DFT results

At the r²SCAN on HSE06 geometries level, the vacancy-carbon pair (V_B–C_B) in h-BN (#194) (at the measured lattice, charge 0, spin 1, about Cs symmetry, nucleus: B with 3 N at 1.40 to 1.46 Å, 1.4 Å from the atom with the most spin) (remark: not fully relaxed; in a test radical the isotropic part was over 25% off the all-electron value) shows an a_iso(¹¹B) of -7.32 MHz and an axial part b of the boron-11 hyperfine tensor (where A∥ = a + 2b) of 3.33 MHz.